IrSCl [Pmmn]
functional: r2SCAN+rVV10
theoretical offset of the lowest direct gap above the band gap Eg in a free-standing single layer: 0.03 eV
isolated-layer ionization energy IE (work function if metallic): 5.97 eV
vacuum level difference across the freestanding monolayer: 0.00 eV
theoretical band gap increase from bulk to freestanding monolayer: 0.17 eV
net sheet magnetisation of a free-standing layer: 0 μB per nm²

Pb3SnS3I2 [P3m1]
functional: r2SCAN+rVV10
theoretical offset of the lowest direct gap above the band gap Eg in a free-standing single layer: 0.00 eV
isolated-layer ionization energy IE (work function if metallic): 5.67 eV
vacuum level difference across the freestanding monolayer: 0.06 eV
theoretical band gap increase from bulk to freestanding monolayer: 0.20 eV
net sheet magnetisation of a free-standing layer: 0 μB per nm²